Simulation summary

Calculations on triclinic BaGa2Se6Si [#1] with Boltzmann equation in the hybrid HSE06 yield an off-diagonal share of the lattice thermal conductivity at 300 K in an HSE06 BTE calculation of 18.19 %, a highest-to-lowest directional ratio of lattice thermal conductivity κl at 300 K obtained by solving the BTE with HSE06 of 1.18, a min. principal κL (300 K, BTE, HSE06) of 0.54 W m⁻¹ K⁻¹, a mean relative phonon linewidth at 300 K (BTE, HSE06) of 3.11 % and an average lattice thermal conductivity at 300 K (HSE06) of 0.584 W m⁻¹ K⁻¹.
Calculations on Ba3Cu2O5 [Immm] with Boltzmann equation in the hybrid HSE06 yield an off-diagonal share of the lattice thermal conductivity at 300 K in an HSE06 BTE calculation of 8.06 % and a mode-averaged phonon linewidth normalized by frequency at 300 K with the HSE06 hybrid functional of 3.5 %.